Calculated properties

1. Hf (101̄0) grown on Ba₂BiSbO₆ (101̄1): r2SCAN+rVV10 closest atomic contact across the interface 1.95 angstrom, potential step due to the interface dipole 2.54 eV